Calculated properties

Compound; Space group; System; Theory; Result
NbFeSb; P6₃mc; on the lattice of HfFeSb; PBEsol+DMFT; "largest lasting moment of a d shell in the paramagnet 0.191 μB; largest instantaneous moment of a d shell 1.776 μB"
FePbGe; P42/mcm; -; PBEsol+DMFT; "largest lasting moment of a d shell in the paramagnet 1.880 μB; largest instantaneous moment of a d shell 2.369 μB"
La₂Rh₃Zn; R3̄m; -; PBEsol+DMFT; "largest lasting moment of a d shell in the paramagnet 0.044 μB; largest instantaneous moment of a d shell 1.179 μB; mass enhancement of the quasiparticles 1.083"
W₄CoGaS₈; F4̄3m; on the lattice of Cr4CoGaS8; PBEsol+DMFT; "largest lasting moment of a d shell in the paramagnet 0.484 μB; largest instantaneous moment of a d shell 1.352 μB; mass enhancement of the quasiparticles 1.222"
Fe₂Pt; P3̄m1; at 20 GPa; PBEsol+DMFT; "largest lasting moment of a d shell in the paramagnet 2.342 μB; largest instantaneous moment of a d shell 2.622 μB"
Sc2FeAg; P4/mmm; -; PBEsol+DMFT; "largest lasting moment of a d shell in the paramagnet 0.138 μB; largest instantaneous moment of a d shell 1.658 μB; mass enhancement of the quasiparticles 1.106"
PdF₂; Pa3̄; -; PBEsol+DMFT; "largest lasting moment of a d shell in the paramagnet 1.856 μB; largest instantaneous moment of a d shell 1.894 μB"
Fe₉Al₂Zn; P3̄m1; -; PBEsol+DMFT; "largest lasting moment of a d shell in the paramagnet 1.624 μB; largest instantaneous moment of a d shell 2.238 μB; mass enhancement of the quasiparticles 4.031"